Q: What does r²SCAN+SOC give for AgAlCr4S8 (F-43m)?
A: The MCA constant is -0.045 MJ/m³ and the magnetocrystalline anisotropy (MCA) is -0.018 meV per magnetic atom.

Q: What does DFT-r2SCAN give for Ba2GeIn3Zn4 (P-4m2)?
A: The barium electric field gradient (Vzz) is 3.03 ×10²¹ V/m², the asymmetry parameter η of the Ba EFG tensor is 0.89, the magnitude of the Ba quadrupole coupling constant is 17.3 MHz, the max. NQR freq. (Ba) is 9.73 MHz, the germanium electric field gradient (Vzz) is -9.60 ×10²¹ V/m² and the asymmetry parameter η of the Ge EFG tensor is 0.00.

Task: estimate the DFT-r2SCAN result for F6MgSr2 (I4/mmm).
Answer: B/G 2.10, compressional wave velocity 5.20 km/s, transverse acoustic velocity 2.81 km/s, average speed of sound 3.13 km/s, θ_Debye 394 K and minimal lattice thermal conductivity (k_min) 1.1 W m-1 K-1

Q: What does DFT-r2SCAN give for CaCuGe2Ni (I-4m2)?
A: The ħω_p (intraband, unscreened) is 5.62 eV, the lowest principal unscreened plasma frequency is 5.38 eV, the lowest plasmon excitation energy is 15.24 eV, the Q_LSP (−ε′/ε″) at 633 nm is 0.19, the fraction of incident sunlight absorbed by an opaque specimen is 41 % and the visible light transmittance of a 10 nm film is 48 %.

Q: What does r²SCAN+rVV10 give for rock-salt LaAs (Fm-3m)?
A: The fraction of incident sunlight absorbed by an opaque specimen is 65 %, the visible light transmittance of a 10 nm film is 47 % and the average imaginary part of the interband relative permittivity (800–2500 nm) is 9.3.

Q: What does DFT-r2SCAN give for Sc4AlSnN2 (P-6m2)?
A: The incompressibility is 115 GPa.

Q: What does DFT-r2SCAN give for BaGa2Mg9 (I41/amd)?
A: The orbital-resolved DOS at EF for Ba 5d (eV⁻¹ per Ba atom) is 0.95, the orbital-resolved DOS at EF for Ga 4s (eV⁻¹ per Ga atom) is 0.10 and the orbital-resolved DOS at EF for Ga 4p (eV⁻¹ per Ga atom) is 0.33.

Q: What does r²SCAN+rVV10 give for C14H8N4S2 (P21/c)?
A: The Bader volume averaged over C sites is 9.3 Å3, the Bader volume averaged over H sites is 5.9 Å3, the Bader volume averaged over N sites is 16.9 Å3 and the Bader volume averaged over S sites is 24.1 Å3.

Q: What does r²SCAN shifted to the HSE06 gap give for BaCa2MoN4 (Pbca)?
A: The threshold energy for direct absorption of 1 per micrometer is 3.44 eV, the theoretical excess of the optical onset over the energy gap is 0.03 eV, the threshold energy for direct absorption of 10 per micrometer is 3.57 eV, the direct absorption coefficient at 589 nm is 0.00 per μm and the maximum theoretical PV efficiency for a 0.5-micrometer-thick absorber (direct absorption only) is 1.5 %.

Task: estimate the DFT-r2SCAN result for BiIn6Mg5 (Immm).
Answer: incompressibility 46 GPa

Q: What does DFT-HSE06 give for BaCrCuS3 (P21/m)?
A: The theoretical Eg is 1.44 eV.

Q: What does DFT-r2SCAN give for Co5Ga7Y (Imm2)?
A: The slope of ln(magnetic moment) vs. ln(volume) is 1.27 and the B is 132 GPa.